Compound, Case, Theory, Result
Al(CH3)Cl adsorbed on Al/Sc-terminated Al3Sc(111), -, rev-vdW-DF2, "nearest-neighbor distance from adsorbate Al to surface Al 2.67 Å; shortest Al-Sc distance (adsorbate Al, surface Sc) 2.97 Å; shortest Cl-Sc distance (adsorbate Cl, surface Sc) 2.61 Å; r(Al–C) within the adsorbate 1.96 Å; r(C–H) within the adsorbate 1.10 Å; r(Al–Cl) within the adsorbate 2.28 Å"
Al(C2H5)(acac) adsorbed on Al-terminated θ-CuAl2(001), acac: acetylacetonate, rev-vdW-DF2, "nearest-neighbor distance from adsorbate Al to surface Al 2.67 Å; shortest O-Al distance (adsorbate O, surface Al) 1.86 Å; shortest C-Al distance (adsorbate C, surface Al) 2.17 Å; r(Al–C) within the adsorbate 1.96 Å; max. C-C bond length (adsorbate) 1.54 Å; r_max(Al–O), adsorbate-internal bonds 1.86 Å"
Al(CH3)Cp adsorbed on Al-terminated γ-TiAl(110), -, rev-vdW-DF2, "nearest-neighbor distance from adsorbate Al to surface Al 2.58 Å; shortest Al-Ti distance (adsorbate Al, surface Ti) 2.63 Å; shortest C-Al distance (adsorbate C, surface Al) 2.42 Å; r_max(Al–C), adsorbate-internal bonds 2.15 Å; max. C-C bond length (adsorbate) 1.45 Å"
AlH3(N(CH3)3) surface species on Al-terminated Al3Ti(110), -, rev-vdW-DF2, "nearest-neighbor distance from adsorbate Al to surface Al 2.67 Å; shortest Al-Ti distance (adsorbate Al, surface Ti) 2.71 Å; shortest H-Al distance (adsorbate H, surface Al) 1.70 Å; r(Al–N) within the adsorbate 2.12 Å; r(C–N) within the adsorbate 1.49 Å; r_max(Al–H), adsorbate-internal bonds 1.99 Å"
AlH3(N(CH3)3) adsorbed on Al-terminated RuAl(100) precovered with 1.9 tmm per nm², "1.07 nm² cell, tmm: trimethylenemethane", rev-vdW-DF2, "nearest-neighbor distance from adsorbate Al to surface Al 2.62 Å; shortest Al-Ru distance (adsorbate Al, surface Ru) 2.70 Å; shortest H-Al distance (adsorbate H, surface Al) 1.74 Å; r(Al–N) within the adsorbate 2.12 Å; r_max(C–N), adsorbate-internal bonds 1.49 Å; r_max(Al–H), adsorbate-internal bonds 1.81 Å"